DFT results

r²SCAN+SOC predicts that a (11-20)-oriented surface of strontium magnesium arsenide (SrMg<sub>2</sub>As<sub>2</sub>) in P-3m1 (17.6 Å film) (remark: doubtful: it includes the strain energy of another functional's geometry) has a γ<sub>surf</sub> of 0.87 J/m^2.
PBEsol+D3(BJ) gives a (100)-oriented surface of Hg<sub>5</sub>Se<sub>2</sub>Te<sub>3</sub> in I-4m2 (4.5 Å film) (remark: doubtful: it includes the strain energy of another functional's geometry) a γ<sub>surf</sub> of 0.46 J/m^2.
r2SCAN predicts that the (110) surface of Pt3Ag2 in I4/mmm (7.8 Å film) has a γ<sub>surf</sub> of 1.54 J/m^2.
vdW-DF3-opt2 gives the (100) surface of In2Ga3P5 in I-4m2 (7.9 Å film) (remark: doubtful: it includes the strain energy of another functional's geometry) a γ<sub>surf</sub> of 0.83 J/m^2.
PBEsol gives a (100)-oriented surface of calcium rhodium gallium germanide (CaRh<sub>2</sub>GaGe) in P4/nmm (8.3 Å film) a γ<sub>surf</sub> of 1.40 J/m^2.
MEAM (force field) predicts that a (001)-oriented surface of CoPt<sub>2</sub> intermetallic in I4<sub>1</sub>/amd (11.4 Å film) has a γ<sub>surf</sub> of 2.26 J/m^2.
r²SCAN+D3(BJ)-ATM gives a (100)-oriented surface of cadmium mercury zinc telluride (Cd<sub>2</sub>Hg<sub>2</sub>ZnTe<sub>5</sub>) in I-4m2 (4.5 Å film) (remark: doubtful: it includes the strain energy of another functional's geometry) a γ<sub>surf</sub> of 0.27 J/m^2.
HSE12s gives the (001) surface of Ti4In2C in I41/amd (19.1 Å film) (remark: doubtful: it includes the strain energy of another functional's geometry) a γ<sub>surf</sub> of 1.22 J/m^2.
HISS gives a (010)-oriented surface of TiRu<sub>6</sub>Al<sub>5</sub> intermetallic in Cmmm (12.7 Å film) (remark: doubtful: it includes the strain energy of another functional's geometry) a γ<sub>surf</sub> of 2.51 J/m^2.
PET-MAD-S 1.6 (machine-learned potential) predicts that a (110)-oriented surface of sodium tantalum nitride (NaTaN<sub>2</sub>) in I-42d (3.8 Å film) has a γ<sub>surf</sub> of 1.92 J/m^2.
PBEsol gives a (100)-oriented surface of CaAl<sub>4</sub> intermetallic in I4/mmm (6.4 Å film) a γ<sub>surf</sub> of 0.96 J/m^2.
SevenNet-l3i5 (machine-learned potential) gives a (101)-oriented surface of Rb<sub>2</sub>TcCl<sub>2</sub>Br<sub>4</sub> in I4/mmm (11.7 Å film) a γ<sub>surf</sub> of 0.04 J/m^2.